First-principles data

## WMo2S5Te (space group P3m1)
SevenNet-l3i5+D3(BJ) (machine-learned potential) results
modulus of rigidity (Hill average): 24.78 GPa
Young's modulus (Voigt–Reuss–Hill average): 65.78 GPa
elastic constant C11: 168.5 GPa
elastic constant C12: 76.26 GPa
elastic constant C13: 24.46 GPa
elastic constant C33: 67.23 GPa

## MgHg5Se4Te2 (space group P31m)
DFT (PBEsol) results
modulus of rigidity (Hill average): 13.11 GPa
Young's modulus (Voigt–Reuss–Hill average): 35.91 GPa
elastic constant C11: 63.94 GPa
elastic constant C12: 40.24 GPa
elastic constant C13: 32.54 GPa
elastic constant C33: 76.73 GPa

## LiZrNO (space group Pmmn)
SevenNet-l3i5+D3(BJ) (machine-learned potential) results
remark: doubtful: the cell is unstable against strain in DFT
modulus of rigidity (Hill average): 43.54 GPa
Young's modulus (Voigt–Reuss–Hill average): 117.2 GPa
Poisson's ratio from the Hill-averaged bulk and shear moduli: 0.346
longitudinal wave velocity of the polycrystalline aggregate: 6.128 km s⁻¹
speed of sound (shear waves, polycrystal): 2.972 km s⁻¹
Debye temperature (elastic): 449.9 K

## magnesium platinum oxide (Mg2PtO4) (space group Pbam)
DFT (PBEsol) results
modulus of rigidity (Hill average): 74.68 GPa
Young's modulus (Voigt–Reuss–Hill average): 194.5 GPa
Poisson's ratio from the Hill-averaged bulk and shear moduli: 0.302
longitudinal wave velocity of the polycrystalline aggregate: 6.069 km s⁻¹
speed of sound (shear waves, polycrystal): 3.231 km s⁻¹

## cesium sodium magnesium arsenide (CsNaMg2As2) (space group P4mm)
PET-OMat-S (machine-learned potential) results
modulus of rigidity (Hill average): 10.83 GPa
Young's modulus (Voigt–Reuss–Hill average): 27.46 GPa
elastic constant C11: 57.20 GPa
elastic constant C12: 3.54 GPa
elastic constant C13: 9.49 GPa
elastic constant C33: 26.29 GPa

## Fr3Cs2HBr4 (space group C2/m)
DFT (PBEsol) results
modulus of rigidity (Hill average): 5.56 GPa
Young's modulus (Voigt–Reuss–Hill average): 14.25 GPa
highest zone-center phonon frequency of the computed cell: 434.6 cm-1
Poisson's ratio from the Hill-averaged bulk and shear moduli: 0.281
longitudinal wave velocity of the polycrystalline aggregate: 1.995 km s⁻¹
speed of sound (shear waves, polycrystal): 1.102 km s⁻¹

## Ta2O5 (space group Cmmm), at 1.5 GPa
PET-OMAD-S (machine-learned potential) results
modulus of rigidity (Hill average): 67.83 GPa
Young's modulus (Voigt–Reuss–Hill average): 185.1 GPa
Poisson's ratio from the Hill-averaged bulk and shear moduli: 0.364
longitudinal wave velocity of the polycrystalline aggregate: 6.445 km s⁻¹
speed of sound (shear waves, polycrystal): 2.975 km s⁻¹
Debye temperature (elastic): 417.2 K
observed: Ta2O5 (phase not stated): shear modulus 58 GPa (effective C44 of textured sputtered film, surface acoustic waves), Young's modulus 133 GPa (film, dual ion beam sputtered), Poisson's ratio 0.23 (deposited film), longitudinal speed of sound 4.8 km/s (textured polycrystalline sputtered film), transverse speed of sound 2.6 km/s (textured polycrystalline sputtered film)

## W5Ti3 intermetallic (space group Pm)
EAM (force field) results
modulus of rigidity (Hill average): 91.46 GPa
Young's modulus (Voigt–Reuss–Hill average): 239.0 GPa
Poisson's ratio from the Hill-averaged bulk and shear moduli: 0.307
longitudinal wave velocity of the polycrystalline aggregate: 5.039 km s⁻¹
speed of sound (shear waves, polycrystal): 2.660 km s⁻¹
Debye temperature (elastic): 343.9 K

## Ge3Pb3C2 (space group R3m)
MACE-MPA-0 (machine-learned potential) results
modulus of rigidity (Hill average): 12.18 GPa
Young's modulus (Voigt–Reuss–Hill average): 33.25 GPa
elastic constant C11: 72.23 GPa
elastic constant C12: 36.44 GPa
elastic constant C13: 23.81 GPa
elastic constant C33: 60.17 GPa

## CaYPd2 intermetallic (space group P4/mmm)
PET-OMat-S (machine-learned potential) results
modulus of rigidity (Hill average): 25.64 GPa
Young's modulus (Voigt–Reuss–Hill average): 67.29 GPa
elastic constant C11: 101.0 GPa
elastic constant C12: 44.38 GPa
elastic constant C13: 37.76 GPa
elastic constant C33: 96.47 GPa

## Cs2ThPbSeS3 (space group Pm)
DFT (PBEsol) results
modulus of rigidity (Hill average): 19.81 GPa
Young's modulus (Voigt–Reuss–Hill average): 50.53 GPa
Poisson's ratio from the Hill-averaged bulk and shear moduli: 0.275
longitudinal wave velocity of the polycrystalline aggregate: 3.339 km s⁻¹
speed of sound (shear waves, polycrystal): 1.860 km s⁻¹

## Al4NP3 (space group P3m1)
MACE-MPA-0 (machine-learned potential) results
modulus of rigidity (Hill average): 41.88 GPa
Young's modulus (Voigt–Reuss–Hill average): 110.5 GPa
elastic constant C11: 150.1 GPa
elastic constant C12: 73.35 GPa
elastic constant C13: 67.02 GPa
elastic constant C33: 206.2 GPa

## MoCu2Al intermetallic (space group P4mm)
MACE-MPA-0 (machine-learned potential) results
modulus of rigidity (Hill average): 50.72 GPa
Young's modulus (Voigt–Reuss–Hill average): 138.4 GPa
elastic constant C11: 260.9 GPa
elastic constant C12: 149.1 GPa
elastic constant C13: 153.4 GPa
elastic constant C33: 163.1 GPa

## CsRb3Au2HCl (space group Pm)
DFT (PBEsol) results
modulus of rigidity (Hill average): 5.72 GPa
Young's modulus (Voigt–Reuss–Hill average): 14.77 GPa
highest zone-center phonon frequency of the computed cell: 467.8 cm-1
mixing energy relative to Cs4Au2HCl and Rb4Au2HCl in the P2/m structure: 0.676 meV/atom
Poisson's ratio from the Hill-averaged bulk and shear moduli: 0.291
longitudinal wave velocity of the polycrystalline aggregate: 2.050 km s⁻¹

## silver germanide (Ag3Ge) (space group Pm-3m)
PET-OMAD-S (machine-learned potential) results
modulus of rigidity (Hill average): 21.55 GPa
Young's modulus (Voigt–Reuss–Hill average): 60.29 GPa
elastic constant C11: 118.2 GPa
elastic constant C12: 89.48 GPa
elastic constant C44: 28.29 GPa
Poisson's ratio from the Hill-averaged bulk and shear moduli: 0.399

## Ca3Sr3As4P2 (space group P-62m)
PET-OMAD-S (machine-learned potential) results
modulus of rigidity (Hill average): 25.49 GPa
Young's modulus (Voigt–Reuss–Hill average): 64.71 GPa
elastic constant C11: 78.31 GPa
elastic constant C12: 36.56 GPa
elastic constant C13: 27.22 GPa
elastic constant C33: 82.11 GPa

## Tl2Ga2S3Te (space group P3m1)
rVV10 results
modulus of rigidity (Hill average): 13.07 GPa
Young's modulus (Voigt–Reuss–Hill average): 34.03 GPa
elastic constant C11: 60.78 GPa
elastic constant C12: 19.23 GPa
elastic constant C13: 15.12 GPa

## K2PtSeS (space group C2/c)
DFT (PBEsol) results
modulus of rigidity (Hill average): 17.20 GPa
Young's modulus (Voigt–Reuss–Hill average): 44.30 GPa
highest zone-center phonon frequency of the computed cell: 316.3 cm-1
mixing energy relative to K2PtSe2 and K2PtS2 in the Immm structure: 7.335 meV/atom
Poisson's ratio from the Hill-averaged bulk and shear moduli: 0.288
longitudinal wave velocity of the polycrystalline aggregate: 3.369 km s⁻¹

## Cd3MgS3Te (space group P3m1)
DFT (PBEsol) results
modulus of rigidity (Hill average): 15.65 GPa
Young's modulus (Voigt–Reuss–Hill average): 42.73 GPa
elastic constant C11: 76.27 GPa
elastic constant C12: 44.14 GPa
elastic constant C13: 38.16 GPa
elastic constant C33: 82.46 GPa

## ordered Ba2Sb0.5As0.5 (space group P4/mmm)
PET-OMat-S (machine-learned potential) results
modulus of rigidity (Hill average): 11.09 GPa
Young's modulus (Voigt–Reuss–Hill average): 28.80 GPa
elastic constant C11: 37.53 GPa
elastic constant C12: 21.47 GPa
elastic constant C13: 11.71 GPa
elastic constant C33: 49.01 GPa

## ordered Sn0.2Ge0.8 (space group R3m)
PET-OMat-S (machine-learned potential) results
modulus of rigidity (Hill average): 33.06 GPa
Young's modulus (Voigt–Reuss–Hill average): 81.32 GPa
elastic constant C11: 97.53 GPa
elastic constant C12: 28.26 GPa
elastic constant C13: 22.51 GPa
elastic constant C33: 110.0 GPa

## thallium cadmium zinc fluoride (Tl2CdZnF6) (space group P4/mmm)
DFT (PBEsol) results
modulus of rigidity (Hill average): 23.84 GPa
Young's modulus (Voigt–Reuss–Hill average): 64.33 GPa
elastic constant C11: 119.9 GPa
elastic constant C12: 48.15 GPa
elastic constant C13: 46.70 GPa

## Sc4AsP2Bi (space group P2/m)
PET-MAD-S 1.6 (machine-learned potential) results
modulus of rigidity (Hill average): 55.52 GPa
Young's modulus (Voigt–Reuss–Hill average): 136.2 GPa
highest zone-center phonon frequency of the computed cell: 317.9 cm-1
Poisson's ratio from the Hill-averaged bulk and shear moduli: 0.227
longitudinal wave velocity of the polycrystalline aggregate: 5.506 km s⁻¹
speed of sound (shear waves, polycrystal): 3.274 km s⁻¹

## strontium aluminum selenide (SrAl2Se4) (space group I422)
PET-OMat-S+D3(BJ) (machine-learned potential) results
modulus of rigidity (Hill average): 22.40 GPa
Young's modulus (Voigt–Reuss–Hill average): 55.25 GPa
elastic constant C11: 51.39 GPa
elastic constant C12: 22.21 GPa
elastic constant C13: 18.59 GPa
elastic constant C33: 99.21 GPa